Compound & System & Functional & Remark & Quadrupole coupling C_Q of ⁶⁷Zn [MHz] \\
\hline
amorphous InGaZnO4 & Zn atom (bonded to 4 O; 2.63 Å from the defect) at interstitial H (charge -1; as H on metal; nearest metals In at 1.9 Å, Ga at 2.0 Å, Zn at 2.6 Å, Ga at 3.1 Å and Zn at 3.4 Å) & HSE06 on r²SCAN geometries & such values missed their lab check; a learned potential made the glass; usually not the lowest form at this charge & 17.9 \\